| Compound | Theory | Remark | Result | expt. |
|---|---|---|---|---|
| AgNbO3/NaTa0.25Sb0.75O3 on GdScO3(001) | a dielectric-dependent hybrid with spin–orbit coupling | - | hole barrier from the first layer into the second 1.30 eV; theoretical first layer's gap 2.27 eV; theoretical second layer's gap 3.91 eV | - |
| Al0.625Ga0.375N/Al0.75Ga0.25N on In0.0625Ga0.9375N(0001) | HSE06 with spin–orbit coupling | this method failed a lab check: barrier for holes | hole barrier from the first layer into the second 0.0678 eV | - |
| gallium arsenide/germanium interface, (110) orientation, at the in-plane lattice constant of In0.25Ga0.75As | HSE06 with spin–orbit coupling | - | hole barrier from the first layer into the second -0.576 eV; theoretical first layer's gap 0.948 eV; theoretical second layer's gap 0.340 eV | the interface of Ge with GaAs: valence band offset = 0.5 eV (in size, film, (111) face, Ga-face (2x2) GaAs substrate, 13 A epitaxial Ge, XPS) |
| CaSnO3/PbTiO3 on LSAT(001) | a dielectric-dependent hybrid with spin–orbit coupling | - | hole barrier from the first layer into the second -2.02 eV; theoretical first layer's gap 5.33 eV; theoretical second layer's gap 2.30 eV | - |
| calcium stannate/KxNa1−xSbO3 (x = 0.5) interface, (001) orientation, at the in-plane lattice constant of GdScO3 | a dielectric-dependent hybrid with spin–orbit coupling | - | hole barrier from the first layer into the second -0.171 eV; theoretical first layer's gap 4.95 eV; theoretical second layer's gap 2.19 eV | - |
| Si1−xGex (x = 0.96875)/zinc selenide interface, (110) orientation, at the in-plane lattice constant of In0.125Ga0.875As | HSE06 with spin–orbit coupling | - | hole barrier from the first layer into the second 1.56 eV; theoretical first layer's gap 0.546 eV; theoretical second layer's gap 2.22 eV | - |
| strontium titanate/lanthanum gallate interface, (001) orientation, at the in-plane lattice constant of LaGaO3 | a dielectric-dependent hybrid with spin–orbit coupling | - | hole barrier from the first layer into the second 0.342 eV; theoretical first layer's gap 3.46 eV; theoretical second layer's gap 5.82 eV | - |
| β-(AlxGa1−x)2O3 (x = 0.125)/β-(AlxGa1−x)2O3 (x = 0.375) interface, (−201) orientation, at the in-plane lattice constant of β-Al0.25Ga1.75O3 | a dielectric-dependent hybrid with spin–orbit coupling | this method failed a lab check: barrier for holes | hole barrier from the first layer into the second 0.104 eV | - |